Computed values

| compound | space group | system | method | remark | total energy minus that of the P-3m1 configuration in which 33% of pairs are unlike [meV per atom] |
|---|---|---|---|---|---|
| Sc3C2F | P-3m1, #164 | P-3m1 ordering, 17% unlike pairs | WC | doubtful: it includes the strain energy of another functional's geometry | 308.6 |
| VHfTaC3 | P3m1 | - | DFT-r2SCAN | doubtful: it includes the strain energy of another functional's geometry | -1.651 |
| Hf3S4Se2 | P-3m1, #164 | P-3m1 ordering, 17% unlike pairs | r2SCAN+rVV10 | doubtful: it includes the strain energy of another functional's geometry | 3.229 |
| ZrTi2N3 | P-3m1 | P3m1 order with 17% unlike pairs | PET-OMat-S (machine-learned potential) | - | -1.153 |
| Ga3Te2S | P-3m1, #164 | P-3m1 ordering, 17% unlike pairs | PET-MAD-S 1.6 (machine-learned potential) | - | -5.058 |
| LaIn2N3 | P-3m1 | P-3m1 order with 17% unlike pairs | DFT (LDA) | doubtful: it includes the strain energy of another functional's geometry | 38.01 |
| Au2In6Sn | P-3m1 | P3m1 order with 17% unlike pairs | PET-MAD-S 1.6 (machine-learned potential) | - | -3.648 |
| Sc2AlN3 | P-3m1, #164 | P3m1 ordering, 17% unlike pairs | PBE0 | doubtful: it includes the strain energy of another functional's geometry | 7.032 |
| In2AlP3 | P-3m1, #164 | P3m1 ordering, 17% unlike pairs | PET-OMAD-S (machine-learned potential) | - | 2.081 |
| BaSr2O3 | P-3m1 | P3m1 order with 17% unlike pairs | DFT-PBEsol | - | 0.609 |
| TiTaNbC3 | P-3m1 | P-3m1 order with 0% unlike pairs | TPSS | doubtful: it includes the strain energy of another functional's geometry | 9.080 |